DFT results

## bare (10-10)-oriented β-Si<sub>3</sub>N<sub>4</sub> surface, F atom (bonded to H, and to Si of the surface) of intact adsorbed HF, surface concentration Γ = 0.76 nm⁻²
r²SCAN+rVV10 results
remark: at best metastable, as a reacted form is lower
fluorine–hydrogen bond length: 0.95 angstrom
F–Si bond length to the surface: 1.99 angstrom
height z (z = 0 at the top heavy atom of the adsorbate-free surface): 2.1 angstrom